Calculated properties

Calculations on GaInSb in P63/mmc, No. 194 with TM yield a volume of 22.9 Å^3/atom.
Calculations on MoN4Ta3 in P-6m2, No. 187 with SOGGA11 yield a volume of 10.6 Å^3/atom.